amorphous InGaZnO4 of low density (5.53 g/cm³), Zn atom (bonded to 4 O; 3.30 Å from the defect) at an O vacancy holding two H (charge 0; as two H on metals; the missing O was bonded to 3 In and 1 Ga; nearest metals Ga at 1.9 Å, In at 2.3 Å, In at 2.4 Å, In at 2.8 Å and In at 3.6 Å) / HSE06 on r²SCAN geometries (remark: such values missed their lab check; a learned potential made the glass; includes a lasting rearrangement of the glass) / quadrupole coupling C_Q of ⁶⁷Zn -21.9 MHz